Calculated properties

N12 run on TiZrAs₂Te₂ (space group Imm2) finished: mean density of states in a window of roughly ±0.4 eV centred on EF = 0.257 states/eV per atom